Q: What does r²SCAN give for a neutral interstitial H atom in L21 AlCo2Nb (32-atom supercell, elemental reference states)?
A: The energy of formation is 0.39 eV.

Q: What does GGA-PBEsol give for ordered ZrIn0.5Al0.5 (I4/mmm)?
A: The C13 is 86.54 GPa, the C33 is 152.0 GPa, the C44 is 93.18 GPa, the VRH Poisson's ratio is 0.291, the isotropic aggregate V_P is 5.144 km/s and the transverse elastic wave velocity in the polycrystal is 2.793 km/s.

Task: estimate the r²SCAN result for Ga-site Zn (site 1 of 5) in intermetallic Ba2CuGa7 (C222) (site fraction 1/21).
Answer: unit-cell edge length a 6.357 Å, cell parameter along the b axis 6.360 Å, c-axis length 10.77 Å, avg. dopant–NN distance (4 neighbors) 2.568 Å and relative change in mean atomic volume 0.011 %

Task: estimate the vdW-DF-cx result for intermetallic Ti3Ru2 (P4/mmm).
Answer: electronic DOS in a window of about ±0.2 eV centered on the Fermi energy 0.611 states/eV per atom

Q: What does r2SCAN+D3(BJ) give for a sheet of CuSe2Cl (P21/c) (2 layers)?
A: The ionization energy is 5.70 eV.

Q: What does PBEsol+DMFT give for Ca substituting for Mg (next to 3 Ag, 4 Au, 6 Mg and 1 Rh) in Mg4RhAu2Ag (R-3m) (1 in 16)?
A: The highest long-lived on-site d-electron moment in the paramagnetic (PM) phase is 0.043 μ_B and the max. d-shell μ_inst is 0.931 μ_B.

Q: What does r2SCAN+SOC give for P-site S (4-fold site) in strontium rhodium phosphide (SrRh4P3) (P4/mmm) (site fraction 1/12)?
A: The ΔE_sub is 0.36 eV.

Task: estimate the r²SCAN result for the (001) surface of intermetallic HfPdAu2 (Pmmn) (15.0 Å thin film).
Answer: work function 4.54 eV

Task: estimate the MEAM (force field) result for intermetallic CrFeCo2 (I-4m2) (remark: without LO-TO splitting).
Answer: highest phonon wavenumber at q = 0 (without LO–TO splitting) 262 1/cm

Task: estimate the GGA-PBEsol result for the (10-10) surface of rubidium lithium chromium bromide (Rb2LiCrBr6) (P-3m1) (18.9 Å thin film).
Answer: ionization energy 5.23 eV

Q: What does PET-OMat-S (machine-learned potential) give for ordered Ta5Ge2.5Si0.5 (I422)?
A: The C44 is 116.1 GPa and the VRH Poisson's ratio is 0.251.

Q: What does GGA-PBEsol give for F-site O in lithium fluoride (I4/mmm) (-1.6% equibiaxial strain parallel to (001), O doping level 12.5%)?
A: The net μ_spin per cell is 1 μ_B and the largest local spin magnetic moment μ_spin is 0.672 μ_B.